First-principles data

fluorite-type SrF₂; vdW-DF-cx; electron effective mass: 0.50 electron masses